Computed values

Within transition-state theory on optB88-vdW//r2SCAN+rVV10 (no better than guessing on published processes), the initial uptake of tricarbonyl(cycloheptatriene)molybdenum after the inhibitor acetic acid (100 Pa; a full layer wherever it stays) on clean TiN(100) vs. a-SiO$_2$ with 4.1 OH/nm² (P$_{prec}$ = 10 Pa) (remark: r2SCAN+rVV10 missed its lab check on sticking probabilities; first steps on ideal surfaces, not a film's selectivity; one patch of a glass that a learned potential made; the slab has a lower form; this approach missed its lab check on selectivity; uptake on SiO2 may be too high; uptake on TiN(100) may be too low) is found to have a log₁₀ of the uptake-rate ratio of TiN(100) to SiO$_2$ at 150 °C of -33.3.